Simulation summary

## CdHgMgTe4Zn (Pmm2, No. 25)
HSE06 hybrid DFT results
calculated band gap: 1.47 eV

## Y2AuPd3 (P4mm), +1% uniaxial strain along [100]
HSE06 hybrid DFT results
calculated band gap: 0.00 eV

## PPt5Zn (P4/mmm, No. 123)
revTPSS results
calculated band gap: 0.00 eV

## AuGaSe2 (P-4m2, No. 115)
HSE06 hybrid DFT results
calculated band gap: 0.00 eV

## F6MoSb (R-3, No. 148)
GW (G₀W₀@HSE06) results
calculated band gap: 5.07 eV

## Fe4MnNi2Pt4Ru (P4mm, No. 99)
HSE06 hybrid DFT results
calculated band gap: 0.00 eV

## F6HfNb (P4/mmm, No. 123), P4/mmm atomic arrangement with 67% mixed pairs
DFT-LDA results
calculated band gap: 0.00 eV

## Pd3Si (Pm-3m, No. 221)
DFT-LDA results
calculated band gap: 0.00 eV

## Co3Pt2PdNi2 (Pmmm), -1.2% uniaxial strain along [001]
rSCAN results
calculated band gap: 0.00 eV

## monoclinic InO4Ta, (010) biaxial strain, ε = +2%
mBEEF results
calculated band gap: 3.98 eV

## C16H14IN3S2 (P1, No. 1)
HSEsol results
calculated band gap: 3.50 eV

## MoCo2Ti (I-4m2), at 10 GPa
r2SCAN meta-GGA results
calculated band gap: 0.00 eV

## Al4As3B2N2P (P1, No. 1)
evGW0@r²SCAN results
calculated band gap: 1.06 eV

## Cd4SSe2Te (P-4m2), +1% uniaxial strain along [001], other dimensions held
PBE0-1/3 results
calculated band gap: 2.55 eV

## Cu3P2Sc (P-3m1, No. 164), lattice fixed to that of YCu3P2
HSE06 hybrid DFT results
calculated band gap: 0.00 eV

## RuO4 (C2/c), +2% biaxial strain in the (001) plane
GW (G₀W₀@PBEsol) results
calculated band gap: 4.86 eV